First-principles data

Cd₂Ti₄N₃ (R3̄m, #166) was studied in r2SCAN meta-GGA, where its density equals 6.66 g/cm³, its cohesion energy equals 5.29 eV atom⁻¹ and its DOS at the Fermi level equals 0.437 per eV per atom.

MgCuZn₃ (Cm, #8) was studied in r2SCAN meta-GGA, where its density equals 6.42 g/cm³, its energy above the lowest-energy combination of other phases equals 25 meV atom⁻¹, its cohesion energy equals 2.14 eV atom⁻¹ and its DOS at the Fermi level equals 0.24 per eV per atom.

CoNi5Al2 (Amm2) was studied in r2SCAN meta-GGA, where its density equals 7.62 g/cm³, its energy above the lowest-energy combination of other phases equals 55 meV atom⁻¹, its cohesion energy equals 4.75 eV atom⁻¹ and its DOS at the Fermi level equals 0.58 per eV per atom.

Na₃Os₅Pb₂ (P3̄m1, #164) was studied in r2SCAN meta-GGA, where its density equals 10.84 g/cm³, its energy above the lowest-energy combination of other phases equals 97 meV atom⁻¹, its cohesion energy equals 4.98 eV atom⁻¹ and its DOS at the Fermi level equals 0.55 per eV per atom.

Within r2SCAN+rVV10, HfSiF₈ (P2₁, #4) is found to have a density of 4.44 g/cm³, an energy above the lowest-energy combination of other phases of 29 meV atom⁻¹ and a cohesion energy of 5.59 eV atom⁻¹.

Within r2SCAN+U, NiSi₂O₅ (Pbcn, #60) is found to have a density of 3.45 g/cm³ and an energy above the lowest-energy combination of other phases of 39 meV atom⁻¹.

NbCrPt5 (Amm2) was studied in r2SCAN meta-GGA, where its density equals 17.50 g/cm³, its energy above the lowest-energy combination of other phases equals 14 meV atom⁻¹, its cohesion energy equals 6.05 eV atom⁻¹ and its DOS at the Fermi level equals 0.53 per eV per atom.

Within r2SCAN meta-GGA, NbB₆ (R3̄m, #166) is found to have a density of 4.51 g/cm³, an energy above the lowest-energy combination of other phases of 82 meV atom⁻¹, a cohesion energy of 6.49 eV atom⁻¹ and a DOS at the Fermi level of 0.09 per eV per atom.

Within r2SCAN meta-GGA, Y₂PtO₅ (P2₁/c, #14) is found to have a density of 7.44 g/cm³, an energy above the lowest-energy combination of other phases of 76 meV atom⁻¹ and a cohesion energy of 6.19 eV atom⁻¹.

Within r2SCAN+rVV10, FeCrTe₅ (P2₁/c, #14) is found to have a density of 6.68 g/cm³, a cohesion energy of 3.20 eV atom⁻¹ and a DOS at the Fermi level of 0.226 per eV per atom.

chalcopyrite copper aluminum sulfide was studied in r2SCAN meta-GGA, where its density equals 3.50 g/cm³, its energy above the lowest-energy combination of other phases equals -62 meV atom⁻¹ and its cohesion energy equals 4.32 eV atom⁻¹. Experimentally, CuAlS2 (I-42d) has a density of 3.45 g/cm³.

Sr₃Co₂O₅(OH)₂·2H₂O (C2, #5) was studied in r2SCAN+U+rVV10, where its density equals 4.17 g/cm³ and its energy above the lowest-energy combination of other phases equals 80 meV atom⁻¹.

Within r2SCAN meta-GGA, Hf₇Si (P2₁/m, #11) is found to have a density of 12.58 g/cm³, an energy above the lowest-energy combination of other phases of 66 meV atom⁻¹, a cohesion energy of 6.38 eV atom⁻¹ and a DOS at the Fermi level of 0.61 per eV per atom.

magnesium metasilicate (P6₃/mmc, #194) (nonmagnetic calculation) was studied in r2SCAN meta-GGA, where its density equals 3.59 g/cm³ and its cohesion energy equals 5.75 eV atom⁻¹. Measurements on MgSiO3 (enstatite, Pbca) find a density of 3.21 g/cm³ (theoretical density).

Within r2SCAN meta-GGA, Sc3Co2Al (Fd-3m) is found to have a density of 4.57 g/cm³, an energy above the lowest-energy combination of other phases of 96 meV atom⁻¹, a cohesion energy of 4.48 eV atom⁻¹ and a DOS at the Fermi level of 0.79 per eV per atom.

Within r2SCAN+rVV10, In4WO5 (P21/c) is found to have a density of 7.14 g/cm³, an energy above the lowest-energy combination of other phases of 50 meV atom⁻¹, a cohesion energy of 4.87 eV atom⁻¹ and a DOS at the Fermi level of 0.12 per eV per atom.